First-principles data

diamond cubic Si in Fd-3m, As on Si's site next to a vacancy of Si, net spin 1 μB at charge 0 and 0 μB at charge -1 by DD-r²SCAN (remark: the spin is unsure; a lower electronic state was found; such barriers missed their lab check, and real ones can be far lower) -> classical barrier to electron trapping by the defect in charge state 0, from configuration-coordinate curves 0.02 eV, electron capture barrier from Marcus theory (initial charge state 0) 0.00 eV
bare β-Si3N4 (10-10) surface, C atom (in CH3; bonded to 3 H, and to Si of the surface) of reacted AlMe2Cl (split into CH3Al (on N), CH3 (on Si) and Cl (on Si)), θ = 0.76 nm⁻² by PBEsol ΔSCF on r²SCAN+rVV10 geometries (remark: its lab check passed, but had no case like this; other products may be lower) -> C 1s BE (vs. E_vac of the adsorbate-free surface, one-point calibration to experiment) 290.10 eV
α-Al2O3 in R-3c, P on O's site, charge 0, spin 1/2, about C2 symmetry, nucleus: P with 4 Al at 2.12 to 2.24 Å, part of the defect and with the most spin by HSE06 hybrid DFT -> ∫(ρ↑ − ρ↓) dV over the atom's Voronoi cell 0.636 electrons, local s-channel spin population (PAW-sphere projection) 0.012 electrons, PAW-sphere p spin population of the atom 0.399 electrons, integrated d spin density inside the atomic PAW sphere 0.004 electrons
monoclinic hafnium oxide in P2_1/c, B_i, q = +1 by r2SCAN meta-GGA -> net Bader charge of one hafnium atom located 2.7 Å from the centre of the defect 2.64 e, net Bader charge of one oxygen atom located 2.7 Å from the centre of the defect -1.28 e, net Bader charge of one hafnium atom located 2.9 Å from the centre of the defect 2.64 e, net Bader charge of one oxygen atom located 2.9 Å from the centre of the defect -1.35 e, net Bader charge of one oxygen atom located 3.0 Å from the centre of the defect -1.35 e, average Bader charge of 2 Hf atoms 3.1 Å from the defect center 2.65 e
a-InGaZnO4 at a low density of 5.24 g/cm³, O atom (bonded to 1 In, 1 Ga and 1 Zn at 1.81 to 2.04 Å), sample 7, generated by quenching, no defect introduced by LAK on r²SCAN geometries (remark: such values missed their lab check; a learned potential made the glass) -> ¹⁷O C_Q 5.26 MHz
Na on W's site in amorphous W2N, mean over sites by RPBE on r²SCAN geometries (remark: not checked against measurements; a learned potential made the glass) -> formation energy of the substitutional atom, bulk Na and W references 2.48 eV
wurtzite-structure GaN with 33.3% of its cation sites occupied by Sc, film orientation (0001), +3% biaxial strain, single quasi-random Ga32Sc16N48 supercell, mono-domain by r²SCAN+rVV10 -> clamped-ion term e33^(0) -0.68 C/m2, internal-strain contribution to the piezoelectric constant e33 3.50 C/m2, C33 at fixed internal atomic coordinates 328 GPa
fragmentation of surface-bound Ti(CH3C(CH3)O) into adsorbed atomic titanium and adsorbed CH3C(CH3)O on the aluminum-terminated Al3Ti(110) facet by rev-vdW-DF2 -> dTS(Ti-O), breaking bond 3.40 Å, modulus of the imaginary harmonic frequency of the transition structure on a rigid slab 32 cm-1, ΔZPE‡ (forward) -0.01 eV